{"compound": "Fr2Mg2Po3", "space_group": "C2/m, monoclinic", "method": "r²SCAN+rVV10", "mean Bader basin volume (Fr) [Å³]": 47.3, "mean Bader basin volume (Mg) [Å³]": 8.1, "mean Bader basin volume (Po) [Å³]": 63.7}
{"compound": "Fe3Co", "space_group": "Imma", "method": "r²SCAN", "mean Bader basin volume (Fe) [Å³]": 11.4, "mean Bader basin volume (Co) [Å³]": 11.8}
{"compound": "Sc6NiRu5", "space_group": "Immm, orthorhombic", "method": "r²SCAN", "mean Bader basin volume (Sc) [Å³]": 10.1, "mean Bader basin volume (Ni) [Å³]": 19.0, "mean Bader basin volume (Ru) [Å³]": 22.9}
{"compound": "CsBe2(BO3)F2", "space_group": "R32, rhombohedral", "method": "r²SCAN", "mean Bader basin volume (Cs) [Å³]": 35.9, "mean Bader basin volume (Be) [Å³]": 1.4, "mean Bader basin volume (B) [Å³]": 1.7, "mean Bader basin volume (O) [Å³]": 15.5, "mean Bader basin volume (F) [Å³]": 16.7}